[r2SCAN] thulium oxysulfide (space group No. 164): electron density of states mass = 1.1 m_e, effective density of conduction states at 300 K = 2.8e+19 per cm³, distance to the next conduction band = 1.52 eV, hole mass = 1.0 m_e, hole density of states mass = 2.9 m_e, effective density of valence states at 300 K = 1.2e+20 per cm³